| Crystal | Symmetry | Case | Method | Result |
|---|---|---|---|---|
| RhCaSb₂ | R3m | - | r²SCAN | density of states within about 0.4 eV of the Fermi level 0.377 states/eV per atom |
| Ga₇InSe₆S₂ | P3m1 | Zn substituting for In (Zn_In), 1/4 substitution | HSE06+D3(BJ) | calculated widest gap near the Fermi level 1.399 eV; calculated gap between filled and empty levels 0.000 eV |
| La5CSe4 | I4 | - | rev-vdW-DF2 | density of states within about 0.4 eV of the Fermi level 0.433 states/eV per atom |
| Sn₂Ni₄Sr₄SiGe₅ | Cm | - | r²SCAN | density 6.085 g/cm³; mean distance to the nearest neighbour 2.604 Å; lattice constant a 8.963 Å; lattice constant b 8.508 Å; lattice constant c 8.976 Å; β of the conventional cell 104.6 ° |